First-principles data

Crystal & Space group & Case & Theory & Remark & Highest optical phonon frequency at Γ [cm-1] \\
\hline
Be2CuAlTe4 & I-42m & - & DFT (PBEsol) & without LO-TO splitting & 472 \\
La3ZnIn2 & P4/mmm & +0.75% biaxial strain in the (001) plane & PET-MAD-S 1.6 (machine-learned potential) & without LO-TO splitting & 115 \\